Simulation summary

compound; case; functional; remark; energy relative to the average of the two neighboring charge states (positive if this form is never stable) [eV]
amorphous InGaZnO4; "O vacancy holding two H (charge +1; as two H on metals; the missing O was bonded to 3 In and 1 Zn; nearest metals Zn at 1.7 Å, In at 2.3 Å, In at 2.3 Å, In at 2.5 Å and Zn at 3.0 Å)"; HSE; "not checked against measurements; a learned potential made the glass; the structure isn't a minimum in HSE06"; 2.37